Calculated properties

r²SCAN+rVV10 gives a slab model of the tetragonal ZrO2 (110) surface (P42/nmc, free-standing, 6 cation layers) (indexing cell: 3.6 × 3.6 × 5.2 Å, surface substitution: O → 2 Cl, count on each face: 1 per 26 Å² cell) (remark: not checked against measurements; it may have no barrier to the lower form; only metastable) an out-of-plane distance between metal-ion layers 1 and 2, numbered from the termination with the higher vacuum level of 2.423 Å, an out-of-plane distance between metal-ion layers 2 and 3, numbered from the termination with the higher vacuum level of 2.610 Å, an out-of-plane distance between metal-ion layers 3 and 4, numbered from the termination with the higher vacuum level of 2.528 Å, an out-of-plane distance between metal-ion layers 4 and 5, numbered from the termination with the higher vacuum level of 2.602 Å and an out-of-plane distance between metal-ion layers 5 and 6, numbered from the termination with the higher vacuum level of 2.433 Å.